amorphous InGaZnO4, In atom (neighbours O at 2.05, 2.06, 2.15 and 2.26 Å; H at 1.87 Å; nearest metal Ga at 3.10 Å; 1.87 Å from the defect) at an O vacancy holding two H (charge +1; as two H on metals; the missing O was bonded to 2 In, 1 Ga and 1 Zn; nearest metals In at 2.1 Å, Zn at 2.2 Å, Ga at 2.3 Å, In at 2.7 Å and Zn at 3.1 Å) by LAK on r²SCAN geometries (remark: a learned potential made the glass; the structure isn't a minimum in HSE06; this form is never the stable one in HSE06) → s-like net spin within the atom's PAW radius 0.003 electrons, p-electron spin moment of the atom within its PAW sphere 0.006 electrons, net spin of d character in the atom's projector augmented-wave sphere 0.001 electrons
iridium monosilicide (IrSi) [Pnma], point defect O_i, lowest-energy site, O coordinated by 1 Si and 3 Ir, relative to gas-phase O2 by r²SCAN (remark: not checked against measurements) → energy of solution ΔE_sol (ZPE not included) 0.09 eV, ZPE-corrected solution energy 0.13 eV
the gas-phase dissociation NbEtCl4 → NbCl4 + C2H5 by ωB97M-V//ωB97X-D3(BJ) (remark: not checked against measurements) → bond dissociation energy D_0 1.47 eV
the gas-phase dissociative ionization e⁻ + HfCl(NMe2)3 → Hf(NMe2)3 + Cl⁺ + 2 e⁻ by B2GP-PLYP-D3(BJ)//ωB97X-D3(BJ) (remark: not checked against measurements) → reaction threshold energy from thermochemistry at 0 K 18.61 eV
an isolated pair of neutral Ca and Lu atoms, lowest electronic state found, spin-unrestricted by scalar-relativistic r²SCAN (remark: spin-contaminated, so the true ground state's may differ) → net number of unpaired electrons at 2.8 Å 1
α-cristobalite SiO2(101) precovered with 4.9 F/nm², with 0.6 O/nm² each then replaced by 2 F, reaction O(surface) + 2 HF(g) → 2 F(surface) + H2O(g), 1.63 nm² surface cell by HSE06//r²SCAN+rVV10 (remark: not checked against measurements) → average reaction energy from zero to this coverage -0.66 eV
FeB-type hafnium monosilicide by optB88-vdW//rev-vdW-DF2 → formation energy -0.72 eV/atom [measured: formation enthalpy = -34 kcal/mol (298 K, listed as formation energy)]
YF3(010), ligand transfer F* + AlCl(CH3)2 → CH3* + AlFCl(CH3), which hands CH3 to a top Y atom (originally bonded to 8 F), 1.66 nm² cell by transition-state theory on ωB97M-V//r²SCAN+rVV10 (remark: r2SCAN+rVV10 missed its lab check on barriers; a higher saddle may lie on the way; a lower path may exist; the products lie above the transition state) → log10(rate/s⁻¹) per free site, from the gas at 1 Torr and 350 °C -0.6, log10 k (k in s⁻¹) at 150 °C, starting from the adsorbed state -5.4, log10 k (k in s⁻¹) at 250 °C, starting from the adsorbed state -2.0, log10 k (k in s⁻¹) at 350 °C, starting from the adsorbed state 0.3
wurtzite GaN [P63mc], interstitial N, charge 0, Cs symmetry, local vibrational mode: the 3rd highest of 4, in a phonon gap by r²SCAN → fractional contribution of the defect's nitrogen atom to the kinetic energy of the mode 0.43, squared amplitude of the normalized mass-weighted eigenvector on one N atom at a distance of 1.35 Å from the defect N 0.27, mode KE fraction on one Ga (1.89 Å from defect N) 0.06, mode KE fraction on one Ga (1.90 Å from defect N) 0.06, squared amplitude of the normalized mass-weighted eigenvector on a Ga atom close to the defect 0.05, angle between the c axis and the displacement of the defect N atom 80 deg
amorphous indium-zinc oxide (1:1 In:Zn), In atom (neighbours O at 2.06, 2.15, 2.18, 2.23 and 2.26 Å; nearest metal Zn at 3.03 Å; 2.23 Å from the defect) at an O vacancy (charge +1; the missing O was bonded to 2 In and 1 Zn; nearest metals In at 2.0 Å, Zn at 2.1 Å, In at 2.2 Å, In at 3.1 Å and In at 3.3 Å) by HSE06 on r²SCAN geometries (remark: a learned potential made the glass; it may ionize in a larger cell; this form is never the stable one in HSE06) → s-like net spin within the atom's PAW radius 0.007 electrons, p-electron spin moment of the atom within its PAW sphere 0.006 electrons, net spin of d character in the atom's projector augmented-wave sphere 0.004 electrons
Sc impurity replacing Hf at the 180° DW on (010) in the polar o-phase (Pca2_1) of Hf0.5Zr0.5O2, tetragonal pattern continued through the wall, zero offset of the polar layers, cation order of alternating c planes, one defect (q = -1) per 53 Å² of wall, located at (0, 0, 0) in the cell of the nonpolar parent by LDA on r²SCAN+rVV10 geometries (remark: not checked against measurements; uncorrected for its images' field, which can attract the wall) → E_bind (defect–wall, positive when attractive) 0.001 eV, magnitude of ΔE between the domains on either side of the wall 0.001 eV
wurtzite-structure GaN containing 16.7 at.% calcium and 16.7 at.% titanium relative to total cations, (0001) layer biaxially strained by 0%, one Ga32Ca8Ti8N48 quasirandom cell, no configurational averaging by r²SCAN+rVV10 → mean Bader charge on Ga atoms 1.64 e, mean Bader charge on Ca atoms 1.45 e, mean Bader charge on Ti atoms 2.02 e, mean Bader charge on N atoms -1.67 e
Si dangling bond back-bonded to three Si atoms near the Si2N2O/Si(001) interface, 1.0 Å into the Si from interface 2, total charge 0, reaction: Si-H + H′2 → Si-H′ + HH′ by r²SCAN (remark: one path at one site in one model; the same calculation in HSE06 missed its lab check) → E_rel of the initial state (ref. charge-neutral passivated site alone and free H2) 0.80 eV, energy of the transition state with respect to a lone neutral passivated site and a free H2 molecule 2.66 eV, product-state energy referenced to the isolated neutral passivated defect and gaseous H2 0.80 eV
the gas-phase reaction AuMe(CO) → AuMe + CO by a collision-limit estimate on ωB97M(2)//PBE0-D3(BJ) (remark: not checked against measurements) → log10 of the upper limit to the high-pressure-limit rate constant (s⁻¹) at 200 °C 1.8, log10 of the upper limit to the high-pressure-limit rate constant (s⁻¹) at 300 °C 4.5, log10 of the upper limit to the high-pressure-limit rate constant (s⁻¹) at 400 °C 6.4
InGaZnO4:Ce (R3m, 25% substitution on the Ga site, [Ce] = 3.1×10²¹ cm⁻³), Ga/Zn layer-ordered crystal, periodic neutral dopants, pristine r2SCAN cell, no SOC by TASK on r²SCAN geometries (remark: not checked against measurements; dopant states pin the Fermi level, so the carrier count is an estimate) → mean energy of the second-lowest minority-spin Ce f level in the conduction band (above the valence band edge) 4.79 eV, bottom of the second-lowest minority-spin Ce f level in the conduction band (above the valence band edge) 4.40 eV, top of the second-lowest minority-spin Ce f level in the conduction band (above the valence band edge) 5.49 eV, filling of the second-lowest minority-spin Ce f level in the conduction band 0.0 %, share on Ce of the second-lowest minority-spin Ce f level in the conduction band 92 %
aqueous conversion of [Cu(C2HO4)(H2O)2] (roughly seesaw, singlet, ligand bound by 2 carboxyl O, protonated at carboxyl O) to [Cu(C2HO4)(H2O)2] (T-shaped, singlet, ligand bound by 1 carboxyl O, protonated at carboxyl O), ligand, in any protonation state: oxalate by LC-ωPBE-D3(BJ)/SMD//B3LYP-D4 with no outer waters (remark: not checked against measurements) → standard Gibbs energy change at 25 °C 6.1 kJ mol⁻¹